Calculated properties

## MoRuCo (space group Amm2), (001)-plane biaxial strain: -1%
DFT (PBEsol) results
DOS within ~0.2 eV of E$_F$: 0.942 states/eV per atom
E$_{strain}$: 4.526 meV per atom
average in-plane stress (σ$_{xx}$ + σ$_{yy}$)/2 (tensile > 0): -5.780 GPa

## K$_3$MoTe$_4$ (space group I$\bar{4}$3m)
DFT (PBEsol) results
DOS within ~0.2 eV of E$_F$: 0.507 states/eV per atom
spin polarization near E$_F$: 64.47 %
largest on-site spin moment: 0.686 μB

## Mg$_2$LaAs$_2$ (space group P$\bar{3}$m1), (0001)-plane biaxial strain: +1.5%
revTPSS results
DOS within ~0.2 eV of E$_F$: 0.375 states/eV per atom

## Fe$_2$InSi (space group P4/mmm), lattice parameters set to Fe$_2$AlSi values
r2SCAN meta-GGA results
DOS within ~0.2 eV of E$_F$: 0.696 states/eV per atom
avg. Fermi velocity v$_F$: 2.768 10⁵ m/s
spin polarization near E$_F$: -56.40 %
largest on-site spin moment: 0.189 μB

## Ir4AgCu (space group Amm2), -2.4% uniaxial strain along [010]
DFT (PBEsol) results
DOS within ~0.2 eV of E$_F$: 1.166 states/eV per atom
E$_{strain}$: 8.915 meV per atom
uniaxial stress (tension positive): -9.498 GPa

## NiAgMn$_3$ (space group Cm)
rev-vdW-DF2 results
DOS within ~0.2 eV of E$_F$: 0.859 states/eV per atom
spin polarization near E$_F$: -7.45 %
largest on-site spin moment: 3.316 μB

## CdSn$_4$Se$_5$ (space group I4/mmm)
DFT-LDA results
DOS within ~0.2 eV of E$_F$: 0.051 states/eV per atom

## Ti$_3$IrPdIn$_3$ (space group P$\bar{6}$)
r2SCAN+rVV10 results
DOS within ~0.2 eV of E$_F$: 0.681 states/eV per atom

## CrRu2 (space group C2/m), +1.2% biaxial strain in the (001) plane
rev-vdW-DF2 results
DOS within ~0.2 eV of E$_F$: 1.063 states/eV per atom

## L12 FePt$_3$, +1.6% (001) biaxial strain, out-of-plane dimension fixed
DFT (PBEsol) results
remark: not the ground state
DOS within ~0.2 eV of E$_F$: 1.197 states/eV per atom
avg. Fermi velocity v$_F$: 2.986 10⁵ m/s
spin polarization near E$_F$: -42.41 %
largest on-site spin moment: 3.242 μB
E$_{strain}$: 12.17 meV per atom
average in-plane stress (σ$_{xx}$ + σ$_{yy}$)/2 (tensile > 0): 8.269 GPa
expt.: unstrained FePt3 (Cu3Au type, Pm-3m): ordered moment = 3.3 μB (for Fe, 0 K, saturation moment)

## Co$_2$AuCu$_2$In (space group P3m1), at a pressure of 16 GPa
DFT-LDA results
DOS within ~0.2 eV of E$_F$: 1.059 states/eV per atom
spin polarization near E$_F$: -48.42 %
largest on-site spin moment: 0.696 μB

## CrPd$_2$Ag (space group P4/mmm)
rVV10 results
DOS within ~0.2 eV of E$_F$: 0.796 states/eV per atom
avg. Fermi velocity v$_F$: 3.317 10⁵ m/s
spin polarization near E$_F$: 68.63 %
arithmetic mean of the Voigt and Reuss shear moduli: 56.29 GPa
Hill Young's modulus E$_H$: 147.8 GPa
elastic modulus C$_{11}$: 184.8 GPa

## Mg$_2$RhAl$_3$ (space group R$\bar{3}$m), at a pressure of 15 GPa
WC results
DOS within ~0.2 eV of E$_F$: 0.302 states/eV per atom

## BaPbAs (space group P21/m), on the lattice of BaSbAs
DFT-LDA results
remark: doubtful
DOS within ~0.2 eV of E$_F$: 0.657 states/eV per atom

## Hf$_3$Fe$_4$In (space group R$\bar{3}$m)
HSE06 hybrid DFT results
DOS within ~0.2 eV of E$_F$: 0.509 states/eV per atom

## Hf$_2$GaC (space group R3m), at a pressure of 8 GPa
r2SCAN+SOC results
remark: doubtful: the average over energy may be far from the value at the Fermi level itself, and can even change the other way
DOS within ~0.2 eV of E$_F$: 0.246 states/eV per atom

## ZnSn2Se3 (space group I4/mmm), on the lattice of CdSn2Se3
HSE06 hybrid DFT results
DOS within ~0.2 eV of E$_F$: 0.053 states/eV per atom

## TiNbC2 (space group P4/mmm)
r2SCAN+rVV10 results
DOS within ~0.2 eV of E$_F$: 0.304 states/eV per atom
avg. Fermi velocity v$_F$: 6.785 10⁵ m/s

## Pd$_4$AuCuSn$_4$ (space group Pm), [010] axis strained uniaxially by +1.2%
DFT (PBEsol) results
DOS within ~0.2 eV of E$_F$: 0.360 states/eV per atom
E$_{strain}$: 0.806 meV per atom
uniaxial stress (tension positive): 1.169 GPa

## La$_3$IrNi$_2$Pb$_3$ (space group P$\bar{6}$2m), (0001)-plane biaxial strain: -0.75%
LAK results
DOS within ~0.2 eV of E$_F$: 0.443 states/eV per atom

## Ru2IrO6 (space group P-3m1)
rMS-RPBEl results
DOS within ~0.2 eV of E$_F$: 0.338 states/eV per atom

## Pt$_2$Ni$_3$Pb$_4$ (space group P3m1), at a pressure of 9 GPa
r2SCAN meta-GGA results
DOS within ~0.2 eV of E$_F$: 0.454 states/eV per atom

## Pt3Te2 (space group R32), +0.75% biaxial strain in the (11-20) plane
r2SCAN meta-GGA results
DOS within ~0.2 eV of E$_F$: 0.302 states/eV per atom
E$_{strain}$: 1.146 meV per atom
average in-plane stress (σ$_{xx}$ + σ$_{yy}$)/2 (tensile > 0): 1.208 GPa

## Ti$_2$Ni$_4$CdGa (space group P4/mmm), lattice parameters set to Ti$_2$Ni$_4$InGa values
MS1 results
DOS within ~0.2 eV of E$_F$: 1.022 states/eV per atom